Simulation summary

When trigonal VBr2 in No. 164 is calculated with r²SCAN+U+rVV10, the mean phonon frequency ⟨ω⟩ for V atoms is 196 cm-1 and the mean phonon frequency ⟨ω⟩ for Br atoms is 125 cm-1. When trigonal Ca3Cu2Zn2P4 in No. 164 is calculated with r²SCAN, the mean phonon frequency ⟨ω⟩ for Ca atoms is 178 cm-1, the mean phonon frequency ⟨ω⟩ for Cu atoms is 150 cm-1, the mean phonon frequency ⟨ω⟩ for Zn atoms is 137 cm-1 and the mean phonon frequency ⟨ω⟩ for P atoms is 265 cm-1. We ran r²SCAN on orthorhombic ordered Sr0.5Ca0.5SnO3 in No. 31 and found that its mean phonon frequency ⟨ω⟩ for Sr atoms is 147 cm-1, its mean phonon frequency ⟨ω⟩ for Ca atoms is 201 cm-1, its mean phonon frequency ⟨ω⟩ for Sn atoms is 219 cm-1 and its mean phonon frequency ⟨ω⟩ for O atoms is 409 cm-1. When rhombohedral CaTi4(PO4)6 in No. 148 is calculated with r²SCAN, the mean phonon frequency ⟨ω⟩ for Ca atoms is 162 cm-1, the mean phonon frequency ⟨ω⟩ for Ti atoms is 330 cm-1, the mean phonon frequency ⟨ω⟩ for P atoms is 642 cm-1 and the mean phonon frequency ⟨ω⟩ for O atoms is 508 cm-1. We ran r²SCAN on monoclinic PdPt2F9 in No. 5 and found that its mean phonon frequency ⟨ω⟩ for Pd atoms is 106 cm-1, its mean phonon frequency ⟨ω⟩ for Pt atoms is 182 cm-1 and its mean phonon frequency ⟨ω⟩ for F atoms is 310 cm-1. We ran r²SCAN on trigonal BaGeTeO6 in No. 163 and found that its mean phonon frequency ⟨ω⟩ for Ba atoms is 96 cm-1, its mean phonon frequency ⟨ω⟩ for Ge atoms is 278 cm-1, its mean phonon frequency ⟨ω⟩ for Te atoms is 259 cm-1 and its mean phonon frequency ⟨ω⟩ for O atoms is 473 cm-1. We ran r²SCAN+rVV10 on monoclinic CuPtS4 in No. 15 and found that its average phonon frequency ⟨ω⟩ is 234 cm-1, its Debye characteristic temperature from the first moment of the phonon spectrum is 449 K, its maximum phonon gap is 43 cm-1, its zero-point energy (ZPE) is 43.5 meV atom⁻¹ and its constant-volume specific heat capacity at 298 K is 0.340 J/(g K). We ran r²SCAN on monoclinic Cu6Sn5 and found that its mean phonon frequency ⟨ω⟩ for Cu atoms is 139 cm-1 and its mean phonon frequency ⟨ω⟩ for Sn atoms is 108 cm-1. When monoclinic PtGeSe4 in No. 12 is calculated with r²SCAN+rVV10, the mean phonon frequency ⟨ω⟩ for Pt atoms is 151 cm-1, the mean phonon frequency ⟨ω⟩ for Ge atoms is 172 cm-1 and the mean phonon frequency ⟨ω⟩ for Se atoms is 164 cm-1. We ran r²SCAN+rVV10 on monoclinic CuH10C10P2O2I in No. 5 and found that its mean phonon frequency ⟨ω⟩ for Cu atoms is 143 cm-1, its mean phonon frequency ⟨ω⟩ for H atoms is 1652 cm-1, its mean phonon frequency ⟨ω⟩ for C atoms is 809 cm-1, its mean phonon frequency ⟨ω⟩ for P atoms is 362 cm-1, its mean phonon frequency ⟨ω⟩ for O atoms is 466 cm-1 and its mean phonon frequency ⟨ω⟩ for I atoms is 77 cm-1. We ran r²SCAN on monoclinic Sc2S3 in No. 12 and found that its mean phonon frequency ⟨ω⟩ for Sc atoms is 210 cm-1 and its mean phonon frequency ⟨ω⟩ for S atoms is 242 cm-1. When monoclinic CdSnSbAs in No. 9 is calculated with r²SCAN+rVV10, the average phonon frequency ⟨ω⟩ is 127 cm-1, the Debye characteristic temperature from the first moment of the phonon spectrum is 244 K, the maximum phonon gap is 0 cm-1, the zero-point energy (ZPE) is 23.7 meV atom⁻¹ and the constant-volume specific heat capacity at 298 K is 0.224 J/(g K). We ran r²SCAN on trigonal CaBe2P2 in No. 164 and found that its mean phonon frequency ⟨ω⟩ for Ca atoms is 200 cm-1, its mean phonon frequency ⟨ω⟩ for Be atoms is 419 cm-1 and its mean phonon frequency ⟨ω⟩ for P atoms is 285 cm-1. We ran r²SCAN on tetragonal Mg2GeS4 in No. 121 and found that its mean phonon frequency ⟨ω⟩ for Mg atoms is 250 cm-1, its mean phonon frequency ⟨ω⟩ for Ge atoms is 213 cm-1 and its mean phonon frequency ⟨ω⟩ for S atoms is 244 cm-1. When monoclinic Ba2YAg5Se6 in No. 12 is calculated with r²SCAN+rVV10, the mean phonon frequency ⟨ω⟩ for Ag atoms is 82 cm-1, the mean phonon frequency ⟨ω⟩ for Ba atoms is 84 cm-1, the mean phonon frequency ⟨ω⟩ for Y atoms is 126 cm-1 and the mean phonon frequency ⟨ω⟩ for Se atoms is 134 cm-1. We ran r²SCAN+U on tetragonal Ca3Co(SeO3)4 in No. 88 and found that its mean phonon frequency ⟨ω⟩ for Ca atoms is 200 cm-1, its mean phonon frequency ⟨ω⟩ for Co atoms is 205 cm-1, its mean phonon frequency ⟨ω⟩ for Se atoms is 250 cm-1 and its mean phonon frequency ⟨ω⟩ for O atoms is 420 cm-1. We ran r²SCAN on Tl6TeO12 in R-3 and found that its mean phonon frequency ⟨ω⟩ for Tl atoms is 107 cm-1, its mean phonon frequency ⟨ω⟩ for Te atoms is 240 cm-1 and its mean phonon frequency ⟨ω⟩ for O atoms is 393 cm-1. We ran r²SCAN+rVV10 on orthorhombic LaInTe2 in No. 38 and found that its mean phonon frequency ⟨ω⟩ for La atoms is 103 cm-1, its mean phonon frequency ⟨ω⟩ for In atoms is 87 cm-1 and its mean phonon frequency ⟨ω⟩ for Te atoms is 97 cm-1. We ran r²SCAN on SrCa(CO3)2 in Pmc21 and found that its mean phonon frequency ⟨ω⟩ for Sr atoms is 136 cm-1, its mean phonon frequency ⟨ω⟩ for Ca atoms is 211 cm-1, its mean phonon frequency ⟨ω⟩ for C atoms is 1010 cm-1 and its mean phonon frequency ⟨ω⟩ for O atoms is 495 cm-1. We ran r²SCAN+U on tetragonal CrSnIrO6 in No. 102 and found that its mean phonon frequency ⟨ω⟩ for Cr atoms is 313 cm-1, its mean phonon frequency ⟨ω⟩ for Sn atoms is 208 cm-1, its mean phonon frequency ⟨ω⟩ for Ir atoms is 209 cm-1 and its mean phonon frequency ⟨ω⟩ for O atoms is 492 cm-1. When half-Heusler DyPdBi is calculated with r²SCAN, the average phonon frequency ⟨ω⟩ is 106 cm-1, the Debye characteristic temperature from the first moment of the phonon spectrum is 202 K, the maximum phonon gap is 0 cm-1, the zero-point energy (ZPE) is 19.6 meV atom⁻¹ and the constant-volume specific heat capacity at 298 K is 0.153 J/(g K). We ran r²SCAN on Sr2TiO(PO4)2 in Cc and found that its mean phonon frequency ⟨ω⟩ for Sr atoms is 126 cm-1, its mean phonon frequency ⟨ω⟩ for Ti atoms is 316 cm-1, its mean phonon frequency ⟨ω⟩ for P atoms is 639 cm-1 and its mean phonon frequency ⟨ω⟩ for O atoms is 493 cm-1. We ran r²SCAN on perovskite LiEuH3 and found that its mean phonon frequency ⟨ω⟩ for Li atoms is 416 cm-1, its mean phonon frequency ⟨ω⟩ for Eu atoms is 84 cm-1 and its mean phonon frequency ⟨ω⟩ for H atoms is 827 cm-1. When rhombohedral KErO2 in No. 166 is calculated with r²SCAN, the mean phonon frequency ⟨ω⟩ for K atoms is 149 cm-1, the mean phonon frequency ⟨ω⟩ for Er atoms is 141 cm-1 and the mean phonon frequency ⟨ω⟩ for O atoms is 375 cm-1. We ran r²SCAN+U on CaMg30VO32 in P4/mmm and found that its mean phonon frequency ⟨ω⟩ for Ca atoms is 321 cm-1, its mean phonon frequency ⟨ω⟩ for Mg atoms is 345 cm-1, its mean phonon frequency ⟨ω⟩ for V atoms is 292 cm-1 and its mean phonon frequency ⟨ω⟩ for O atoms is 443 cm-1. When monoclinic SnVO2 in No. 12 is calculated with r²SCAN+U, the average phonon frequency ⟨ω⟩ is 295 cm-1, the Debye characteristic temperature from the first moment of the phonon spectrum is 566 K, the maximum phonon gap is 0 cm-1, the zero-point energy (ZPE) is 54.9 meV atom⁻¹ and the constant-volume specific heat capacity at 298 K is 0.408 J/(g K). We ran r²SCAN+rVV10 on TlSe-type TlS and found that its mean phonon frequency ⟨ω⟩ for Tl atoms is 59 cm-1 and its mean phonon frequency ⟨ω⟩ for S atoms is 197 cm-1. When trigonal Ag2Cr2TiS6 in No. 162 is calculated with r²SCAN, the mean phonon frequency ⟨ω⟩ for Ag atoms is 59 cm-1, the mean phonon frequency ⟨ω⟩ for Cr atoms is 217 cm-1, the mean phonon frequency ⟨ω⟩ for Ti atoms is 171 cm-1 and the mean phonon frequency ⟨ω⟩ for S atoms is 249 cm-1. When tetragonal AgGa5S8 in No. 111 is calculated with r²SCAN, the mean phonon frequency ⟨ω⟩ for Ag atoms is 73 cm-1, the mean phonon frequency ⟨ω⟩ for Ga atoms is 180 cm-1 and the mean phonon frequency ⟨ω⟩ for S atoms is 265 cm-1. When monoclinic LiHoO2 in No. 14 is calculated with r²SCAN, the mean phonon frequency ⟨ω⟩ for Li atoms is 390 cm-1, the mean phonon frequency ⟨ω⟩ for Ho atoms is 147 cm-1 and the mean phonon frequency ⟨ω⟩ for O atoms is 402 cm-1. When monoclinic Y2RuO6 in No. 14 is calculated with r²SCAN, the mean phonon frequency ⟨ω⟩ for Y atoms is 164 cm-1, the mean phonon frequency ⟨ω⟩ for Ru atoms is 263 cm-1 and the mean phonon frequency ⟨ω⟩ for O atoms is 420 cm-1. When orthorhombic Sr4Ru3O10 in No. 64 is calculated with r²SCAN, the average phonon frequency ⟨ω⟩ is 297 cm-1, the Debye characteristic temperature from the first moment of the phonon spectrum is 569 K, the maximum phonon gap is 50 cm-1, the zero-point energy (ZPE) is 55.2 meV atom⁻¹ and the constant-volume specific heat capacity at 298 K is 0.429 J/(g K).